First-principles data

[HSE06] MgCdZn2Si2O8 (space group Pm, No. 6) (remark: doubtful: it includes the strain energy of another functional's geometry): energy of mixing ΔE_mix (reference states: CdZnSiO4 and MgZnSiO4, both in space group P2/m) = 8.727 meV atom⁻¹